The reaction Hf(NMe2)4 → HfC8H24N4(H)* (in which the surface's O-H bond parts, with what it took from the surface in brackets; Hf(NMe2)4 = tetrakis(dimethylamido)hafnium) at a full inhibitor layer of butanoic acid (bound by nPrCOOH + OH* → C4H7O2* + H2O; 5.0 per nm²) on amorphous HfO2 surface bearing 6.7 OH groups per nm² (1.19 nm² surface unit cell, gas-phase pressure of 10 Pa) was studied in transition-state theory on HSE06-D3(BJ)//r²SCAN+rVV10 (remark: not checked against measurements; a higher saddle may lie on the way; a surface atom is drawn up, over an unknown barrier; an unconfirmed saddle; one patch of a glass that a learned potential made; with estimated vibrations), where its log10 of the rate constant from the adsorbed state in s⁻¹ at 250 °C equals -24.0.